First-principles data

r2SCAN+rVV10 run on Al2PuCl8 (C2/c) finished: modulus of the Pu atomic spin moment with SO coupling = 5.31 μ_B, net μ_spin (SOC) = 5.87 μB per formula unit
r2SCAN+rVV10 run on Rb2UPuSe6 (Fm-3m) finished: modulus of the U atomic spin moment with SO coupling = 0.28 μ_B, modulus of the Pu atomic spin moment with SO coupling = 3.96 μ_B, net μ_spin (SOC) = 3.82 μB per formula unit
r2SCAN run on HfFe₂B₂ (I4/mmm) finished: modulus of the Fe atomic spin moment with SO coupling = 2.08 μ_B, net μ_spin (SOC) = 3.97 μB per formula unit
r2SCAN run on Hf₃Mn₂Co₇ (R-3m) finished: modulus of the Hf atomic spin moment with SO coupling = 0.31 μ_B, modulus of the Mn atomic spin moment with SO coupling = 3.10 μ_B, net μ_spin (SOC) = 14.27 μB per formula unit
r2SCAN run on TiFeNiIr (Pmmm) finished: modulus of the Ti atomic spin moment with SO coupling = 0.43 μ_B, modulus of the Fe atomic spin moment with SO coupling = 2.76 μ_B, modulus of the Ni atomic spin moment with SO coupling = 0.34 μ_B, modulus of the Ir atomic spin moment with SO coupling = 0.25 μ_B, net μ_spin (SOC) = 2.65 μB per formula unit
r2SCAN+U+rVV10 run on CaMn2I6 (P-31m) finished: modulus of the Mn atomic spin moment with SO coupling = 4.64 μ_B
r2SCAN+U run on In₂MoSbO₈ (Cmmm) finished: modulus of the Mo atomic spin moment with SO coupling = 0.54 μ_B
r2SCAN+rVV10 run on Tl₂AcPuS₄ (P2/m) finished: modulus of the Pu atomic spin moment with SO coupling = 4.56 μ_B, net μ_spin (SOC) = 4.84 μB per formula unit
r2SCAN+U run on RbNa₂UCl₆ (R3) finished: modulus of the U atomic spin moment with SO coupling = 2.62 μ_B, net μ_spin (SOC) = 2.90 μB per formula unit
r2SCAN+U run on LaUCl₆ (P-6) finished: modulus of the U atomic spin moment with SO coupling = 2.67 μ_B
r2SCAN+U run on Li₂NpO₃ (Cmmm) finished: modulus of the Np atomic spin moment with SO coupling = 2.47 μ_B
r2SCAN+U+rVV10 run on PbMnI4 (C2/m) finished: modulus of the Mn atomic spin moment with SO coupling = 4.64 μ_B
r2SCAN run on CrPdPt3 (C2/m) finished: modulus of the Cr atomic spin moment with SO coupling = 2.92 μ_B
r2SCAN run on CrSnSe2 (P1) finished: modulus of the Cr atomic spin moment with SO coupling = 3.07 μ_B
r2SCAN+U run on HfVO4 (I41md) finished: modulus of the V atomic spin moment with SO coupling = 0.83 μ_B, net μ_spin (SOC) = 1.00 μB per formula unit
r2SCAN run on Fe₃Rh₂Pt₃ (Immm) finished: modulus of the Fe atomic spin moment with SO coupling = 3.36 μ_B, modulus of the Rh atomic spin moment with SO coupling = 0.69 μ_B, modulus of the Pt atomic spin moment with SO coupling = 0.39 μ_B, net μ_spin (SOC) = 12.23 μB per formula unit
r2SCAN+U run on TiTa₃(PO₄)₆ (P1) finished: modulus of the Ti atomic spin moment with SO coupling = 0.71 μ_B, net μ_spin (SOC) = 1.00 μB per formula unit
r2SCAN+U run on CuZnIrO₄ (Imma) finished: modulus of the Cu atomic spin moment with SO coupling = 0.65 μ_B
r2SCAN+U run on double perovskite Sr₂MnUO₆ finished: modulus of the Mn atomic spin moment with SO coupling = 4.20 μ_B, modulus of the U atomic spin moment with SO coupling = 0.17 μ_B, net μ_spin (SOC) = 4.98 μB per formula unit
r2SCAN run on FeSbTe (Pmn2₁) finished: modulus of the Fe atomic spin moment with SO coupling = 1.53 μ_B
r2SCAN+U run on NaPuVF₆ (P-31c) finished: modulus of the Pu atomic spin moment with SO coupling = 4.28 μ_B, modulus of the V atomic spin moment with SO coupling = 2.26 μ_B, net μ_spin (SOC) = 7.86 μB per formula unit
r2SCAN run on TlCoPuS₃ (P2₁/m) finished: modulus of the Co atomic spin moment with SO coupling = 1.90 μ_B, modulus of the Pu atomic spin moment with SO coupling = 4.23 μ_B
r2SCAN run on Ni₂PtAu (Pmmm) finished: modulus of the Ni atomic spin moment with SO coupling = 0.84 μ_B, modulus of the Pt atomic spin moment with SO coupling = 0.31 μ_B, net μ_spin (SOC) = 1.88 μB per formula unit
r2SCAN+rVV10 run on Ca3Ce2UAs6 (C2/m) finished: modulus of the Ce atomic spin moment with SO coupling = 0.61 μ_B, modulus of the U atomic spin moment with SO coupling = 1.44 μ_B
r2SCAN+rVV10 run on KPbMgCl₆ (P-31c) finished: modulus of the Pb atomic spin moment with SO coupling = 0.19 μ_B
r2SCAN+rVV10 run on Cs₂OsCl₄F₂ (I4/mmm) finished: modulus of the Os atomic spin moment with SO coupling = 0.93 μ_B
r2SCAN run on CrPd₅Te (P4/mmm) finished: modulus of the Cr atomic spin moment with SO coupling = 3.57 μ_B
r2SCAN+rVV10 run on Sr3Mn2Cu2Sb4 (P-3m1) finished: modulus of the Mn atomic spin moment with SO coupling = 4.22 μ_B
r2SCAN run on Gd₂Au₂Sn (P4/mbm) finished: modulus of the Gd atomic spin moment with SO coupling = 7.06 μ_B
r2SCAN run on TiV₂AuN (P4/mmm) finished: modulus of the V atomic spin moment with SO coupling = 1.26 μ_B
r2SCAN+U+rVV10 run on SrNi₂Te₃O₈Cl₂ (P2₁/c) finished: modulus of the Ni atomic spin moment with SO coupling = 1.69 μ_B
r2SCAN+rVV10 run on Sr₂HgNpS₅ (Cmc2₁) finished: modulus of the Np atomic spin moment with SO coupling = 2.76 μ_B, net μ_spin (SOC) = 2.87 μB per formula unit